DFT (r2SCAN) predicts that Pb3ZrNb2O9 (space group P4mm) (+0.8% uniaxial strain along [001]) has a density of states within about 0.4 eV of the Fermi level of 0.285 states/eV per atom, an energy relative to the unstrained cell of 0.544 meV/atom and a uniaxial stress, positive in tension of 1.654 GPa.

revTPSS predicts that WGeSi (space group Cm) has a density of states within about 0.4 eV of the Fermi level of 0.182 states/eV per atom.

DFT (PBEsol) predicts that Hf2TiCrN4 (space group P2/m) has a density of states within about 0.4 eV of the Fermi level of 0.427 states/eV per atom and a largest spin moment on one atom of 1.854 μB.

WC gives Bi7AsS4 (space group P3m1) a density of states within about 0.4 eV of the Fermi level of 0.345 states/eV per atom.